Calculated properties

Compound & Symmetry & Method & Width of the hyperbolic frequency range [eV] & Mean imaginary dielectric constant ε₂ due to interband transitions at wavelengths of 800 to 2500 nm \\
\hline
La8CSe4S3 & R-3m & r²SCAN+rVV10 & 0.00 & 20 \\